Calculated properties

When V_O containing one H in amorphous In_3Sn_1Zn_2O_x (mean over sites) is calculated with HSE06 (relaxed in HSE06) (remark: a learned potential made the glass; not checked against measurements), the reaction energy of H<sub>2</sub> gas with the vacancy to fill it, per H atom, charge 0 empty and +1 filled, Fermi level at the conduction band edge (CBM), negative if favorable is -0.55 eV. We ran DFT-PBEsol on wurtzite-type GaN with calcium substituted on 12.5% and zirconium on 12.5% of the cation sites (stress-free, one quasi-random Ga36Ca6Zr6N48 cell) (remark: not checked against measurements) and found that its a-axis lattice parameter is 3.317 angstrom and its c-axis lattice constant is 5.252 angstrom.